{"formula": "ZnInGaO4 (indium gallium zinc oxide)", "sg": "R3m", "case": "Re(Zn)", "xc": "DD-RSH-CAM", "remark": "spin-orbit coupling matters here, and is left out; less sure for a partly filled d or f shell; the host's gap may be too wide", "(4+/3+) level relative to the valence band maximum [eV]": 1.69, "(4+/3+) level's depth below the conduction band minimum [eV]": 2.78, "(3+/2+) level relative to the valence band maximum [eV]": 3.52, "(3+/2+) level's depth below the conduction band minimum [eV]": 0.95}
{"formula": "baddeleyite-type hafnium dioxide", "case": "V(Hf), charge +1, spin 1/2, about C1 symmetry, nucleus: O with 3 Hf at 2.08 to 2.19 Å and 1 O at 2.19 Å, 2.19 Å from the atom with the most spin", "xc": "r²SCAN on HSE06 geometries", "remark": "a lower, rearranged state exists; the state is in doubt; in a test radical the isotropic part was over 25% off the all-electron value", "¹⁷O A_iso [MHz]": -66.9, "anisotropic ¹⁷O hyperfine coupling constant b (A∥ = a + 2b) [MHz]": -48.5}
{"formula": "α-cristobalite SiO2(101) with 4.9 single silanols per nm²", "case": "band of the C-C stretch of CH bonded to two C (mixed with the skeletal bend at CH bonded to two C; bend of CH bonded to two C; the 4th highest in wavenumber of 4 such; one mode per cell) at the reacting site after the step O-H* + SiPh(OMe)3 → O-SiPh(OMe)2* + MeOH, 1.6 nm² cell", "xc": "PBEsol", "remark": "not checked against measurements; the product may have lower forms; rough, from few k-points", "absolute IR intensity A per cell (E ∥ surface, both directions summed) [km/mol]": 0.3}
{"formula": "bare (0001) face of ruthenium", "case": "(2,4-dimethylpentadienyl)(ethylcyclopentadienyl)ruthenium adsorbed on a full inhibitor layer of (dimethylamino)trimethylsilane (bound by SiMe3(NMe2) → SiC5H14N* + ½ H2; 1.9 per nm²), less one molecule per cell,, 1.57 nm² cell, gas at 10 Pa", "xc": "transition-state theory on r²SCAN+rVV10", "remark": "not checked against measurements; with estimated vibrations", "log10 of the equilibrium fractional coverage by the intact molecule at 250 °C, ignoring reactions": -2.0}
{"formula": "Br-terminated Si(100)-(2×1) (one Br per dimer atom)", "case": "surface Si atom (bonded to Br and 3 Si; 2.1 Å below the surface's top heavy atom; one of 8 alike)", "xc": "PBEsol ΔSCF on r²SCAN+rVV10 geometries", "remark": "its lab check passed, but had no case like this", "Si 2p3/2 core-electron binding energy (CEBE) relative to vacuum after calibration to a single measured line [eV]": 105.45, "Si 2p3/2 binding energy shift relative to the substrate peak [eV]": 0.70}